[Zn(C$_7$H$_6$N$_2$)(H$_2$O)$_5$]²⁺(aq), octahedral, singlet, ligand bound by 1 ring N, protonated at ring N; ligand, in any protonation state: benzimidazole
functional: ωB97M-V/SMD//B3LYP-D4 with no outer waters
highest occupied orbital eigenvalue ε$_H$: -9.040 eV
energy of the lowest unoccupied molecular orbital (which may be diffuse): 0.364 eV
ΔG$_{solv}$ (implicit solvent): -812.2 kJ mol⁻¹
μ about the COM: 10.92 D

[Sn(C$_3$H$_2$O$_4$)(OH)$_4$]2- in aqueous media, octahedral, singlet, ligand bound by 2 carboxyl O; ligand, in any protonation state: malonate
functional: ωB97M-V/SMD//B3LYP-D4 with no outer waters
highest occupied orbital eigenvalue ε$_H$: -9.869 eV
energy of the lowest unoccupied molecular orbital (which may be diffuse): 0.589 eV
ΔG$_{solv}$ (implicit solvent): -803.5 kJ mol⁻¹
μ about the COM: 8.55 D

aqueous [MoO2(O2)(OH)]⁻, roughly trigonal bipyramidal, singlet, ligand bound by 2 O; ligand, in any protonation state: peroxide
functional: ωB97M-V/SMD//B3LYP-D4 with no outer waters
highest occupied orbital eigenvalue ε$_H$: -9.569 eV
energy of the lowest unoccupied molecular orbital (which may be diffuse): 0.735 eV
ΔG$_{solv}$ (implicit solvent): -259.0 kJ mol⁻¹
μ about the COM: 2.88 D

[In(C$_5$H$_7$O$_2$)(OH)(H$_2$O)$_3$]+ (solvent: water), octahedral, singlet, ligand bound by 2 carbonyl O; ligand, in any protonation state: acetylacetonate
functional: ωB97M-V/SMD//B3LYP-D4 with no outer waters
highest occupied orbital eigenvalue ε$_H$: -9.098 eV
energy of the lowest unoccupied molecular orbital (which may be diffuse): 0.154 eV
ΔG$_{solv}$ (implicit solvent): -335.1 kJ mol⁻¹
μ about the COM: 11.60 D

[TiOCl$_3$(OH)]2- in aqueous media, distorted square-pyramidal environment, total spin 0
functional: ωB97M-V/SMD//B3LYP-D4 with no outer waters
highest occupied orbital eigenvalue ε$_H$: -9.243 eV
energy of the lowest unoccupied molecular orbital (which may be diffuse): 0.732 eV
ΔG$_{solv}$ (implicit solvent): -761.5 kJ mol⁻¹
μ about the COM: 2.46 D

aqueous [Ru(HO2)(OH)3(H2O)2], octahedral, triplet, ligand bound by 1 O, protonated at O; ligand, in any protonation state: peroxide
functional: ωB97M-V/SMD//B3LYP-D4 with no outer waters
highest occupied orbital eigenvalue ε$_H$: -9.569 eV
energy of the lowest unoccupied molecular orbital (which may be diffuse): -0.766 eV
ΔG$_{solv}$ (implicit solvent): -163.9 kJ mol⁻¹
magnitude of the dipole moment: 8.62 D

[Ni(C$_4$H$_5$O$_6$)(H$_2$O)$_4$]+ (solvent: water), octahedral, triplet, ligand bound by 1 alcohol OH and 1 carboxyl O, protonated at alcohol O, carboxyl O and coordinated alcohol O; ligand, in any protonation state: L-tartrate
functional: ωB97M-V/SMD//B3LYP-D4 with no outer waters
highest occupied orbital eigenvalue ε$_H$: -10.480 eV
energy of the lowest unoccupied molecular orbital (which may be diffuse): 0.463 eV
ΔG$_{solv}$ (implicit solvent): -436.5 kJ mol⁻¹
μ about the COM: 21.90 D

[Y(HO$_2$)$_3$(H$_2$O)$_3$] (solvent: water), roughly capped square antiprismatic, singlet, ligand bound by 3 O and 3 OH, protonated at coordinated O ×3; ligand, in any protonation state: peroxide
functional: ωB97M-V/SMD//B3LYP-D4 with no outer waters
highest occupied orbital eigenvalue ε$_H$: -9.283 eV
energy of the lowest unoccupied molecular orbital (which may be diffuse): 0.597 eV
ΔG$_{solv}$ (implicit solvent): -255.5 kJ mol⁻¹
magnitude of the dipole moment: 13.97 D

[IrCl5(H2O)]²⁻ dianion in the aqueous phase, S = 0 state in an octahedral environment
functional: ωB97M-V/SMD//B3LYP-D4 with no outer waters
highest occupied orbital eigenvalue ε$_H$: -8.151 eV
energy of the lowest unoccupied molecular orbital (which may be diffuse): 0.800 eV
ΔG$_{solv}$ (implicit solvent): -731.0 kJ mol⁻¹
μ about the COM: 8.31 D

[Cr(OH)$_3$(H$_2$O)$_3$] (solvent: water), six-coordinate octahedral, total spin 3/2
functional: ωB97M-V/SMD//B3LYP-D4 with no outer waters
highest occupied orbital eigenvalue ε$_H$: -9.381 eV
energy of the lowest unoccupied molecular orbital (which may be diffuse): 0.601 eV
ΔG$_{solv}$ (implicit solvent): -182.4 kJ mol⁻¹
magnitude of the dipole moment: 8.98 D

aqueous [Al(H3SiO4)(OH)(H2O)4]⁺, octahedral, singlet, ligand bound by 1 O, protonated at O ×3; ligand, in any protonation state: silicate
functional: ωB97M-V/SMD//B3LYP-D4 with no outer waters
highest occupied orbital eigenvalue ε$_H$: -10.740 eV
energy of the lowest unoccupied molecular orbital (which may be diffuse): 0.378 eV
ΔG$_{solv}$ (implicit solvent): -339.2 kJ mol⁻¹
μ about the COM: 2.01 D

aqueous [NbO(C2H4NO2)(OH)3]⁻, distorted octahedral, singlet, ligand bound by 1 amine N and 1 carboxyl O; ligand, in any protonation state: glycinate
functional: ωB97M-V/SMD//B3LYP-D4 with no outer waters
highest occupied orbital eigenvalue ε$_H$: -10.014 eV
energy of the lowest unoccupied molecular orbital (which may be diffuse): 0.841 eV
ΔG$_{solv}$ (implicit solvent): -320.2 kJ mol⁻¹
μ about the COM: 8.81 D